First-principles data

hexagonal Ba4Zn3Ge5 in P-6m2, No. 187 by r2SCAN → real part ε1 of the complex permittivity for 633 nm light 3.9, Im(ε) at 633 nm 14
Sc3IrPd2 in Cmmm by r2SCAN → real part ε1 of the complex permittivity for 633 nm light -4.4, Im(ε) at 633 nm 8.8
hexagonal Ti6Ge2As in P-62m, No. 189 by r2SCAN → real part ε1 of the complex permittivity for 633 nm light -6.3, Im(ε) at 633 nm 17
orthorhombic Ru3Rh in Pmm2, No. 25 by r2SCAN → real part ε1 of the complex permittivity for 633 nm light -3.3, Im(ε) at 633 nm 56
monoclinic SnTe5 in P2/m, No. 10 by r2SCAN+rVV10 → real part ε1 of the complex permittivity for 633 nm light -16, Im(ε) at 633 nm 43
tetragonal Nb8In in I4/mmm, No. 139 by r2SCAN → real part ε1 of the complex permittivity for 633 nm light -8.5, Im(ε) at 633 nm 26
tetragonal ScRh4CuGa2 in P4/mmm, No. 123 by r2SCAN → real part ε1 of the complex permittivity for 633 nm light 7.3, Im(ε) at 633 nm 20
tetragonal Y2AuAl in P4/mmm, No. 123 by r2SCAN → real part ε1 of the complex permittivity for 633 nm light -0.30, Im(ε) at 633 nm 18
tetragonal BaZnGa3 in I-4m2, No. 119 by r2SCAN → real part ε1 of the complex permittivity for 633 nm light 7.1, Im(ε) at 633 nm 26
rhombohedral LaSc2Ir9 in R-3m, No. 166 by r2SCAN → real part ε1 of the complex permittivity for 633 nm light -7.5, Im(ε) at 633 nm 33
SrRh6SiP3 in P-6m2 by r2SCAN → real part ε1 of the complex permittivity for 633 nm light 4.9, Im(ε) at 633 nm 22
cubic ScPdZn2 in Fm-3m, No. 225 by r2SCAN → real part ε1 of the complex permittivity for 633 nm light -8.5, Im(ε) at 633 nm 15
monoclinic K3Tl2O4 in C2/c, No. 15 by r2SCAN → real part ε1 of the complex permittivity for 633 nm light 3.0, Im(ε) at 633 nm 1.3
orthorhombic ordered Sr0.5Ca1.5Pt in Pmc21, No. 26 by r2SCAN → real part ε1 of the complex permittivity for 633 nm light -8.9, Im(ε) at 633 nm 12
monoclinic Ag2Zn7Ga2 in C2/m, No. 12 by r2SCAN → real part ε1 of the complex permittivity for 633 nm light -21, Im(ε) at 633 nm 26
orthorhombic Pt2ZrGe in Cmcm, No. 63 by r2SCAN → real part ε1 of the complex permittivity for 633 nm light 12, Im(ε) at 633 nm 25
hexagonal Fe6Ge2Si in P-62m, No. 189 by r2SCAN → real part ε1 of the complex permittivity for 633 nm light -4.9, Im(ε) at 633 nm 27
tetragonal SrRhPdGe2 in P4/nmm, No. 129 by r2SCAN → real part ε1 of the complex permittivity for 633 nm light -6.7, Im(ε) at 633 nm 16
BaSr2Ga2Sn2 in Immm by r2SCAN → real part ε1 of the complex permittivity for 633 nm light 10, Im(ε) at 633 nm 15
SrCo2Sb2 in I4/mmm by r2SCAN → real part ε1 of the complex permittivity for 633 nm light 0.24, Im(ε) at 633 nm 13
monoclinic Ba3PtAu in C2/m, No. 12 by r2SCAN → real part ε1 of the complex permittivity for 633 nm light -1.9, Im(ε) at 633 nm 6.7
orthorhombic BaInSn6 in Amm2, No. 38 by r2SCAN → real part ε1 of the complex permittivity for 633 nm light -18, Im(ε) at 633 nm 24
hexagonal CaYNi4Sn2 in P-6m2, No. 187 by r2SCAN → real part ε1 of the complex permittivity for 633 nm light -2.8, Im(ε) at 633 nm 11
PdHg4 in Im-3m by r2SCAN → real part ε1 of the complex permittivity for 633 nm light -13, Im(ε) at 633 nm 11
ScZn17Al in R3m by r2SCAN → real part ε1 of the complex permittivity for 633 nm light -11, Im(ε) at 633 nm 37
monoclinic V8GaC4 in C2/m, No. 12 by r2SCAN → real part ε1 of the complex permittivity for 633 nm light 2.1, Im(ε) at 633 nm 23
orthorhombic SrRuGa4 in Pmma, No. 51 by r2SCAN → real part ε1 of the complex permittivity for 633 nm light 6.6, Im(ε) at 633 nm 20
Rh3AuAl4 in P4/mmm by r2SCAN → real part ε1 of the complex permittivity for 633 nm light -7.0, Im(ε) at 633 nm 13
orthorhombic Sr3Zn2Al9 in Immm, No. 71 by r2SCAN → real part ε1 of the complex permittivity for 633 nm light -4.9, Im(ε) at 633 nm 29
cubic MgRh3C in Pm-3m, No. 221 by r2SCAN → real part ε1 of the complex permittivity for 633 nm light 3.9, Im(ε) at 633 nm 32
tetragonal SrLa2Zn3 in P4/mmm, No. 123 by r2SCAN → real part ε1 of the complex permittivity for 633 nm light -6.0, Im(ε) at 633 nm 18
tetragonal Rh2Pt6Zn in P42/mnm, No. 136 by r2SCAN → real part ε1 of the complex permittivity for 633 nm light -20, Im(ε) at 633 nm 26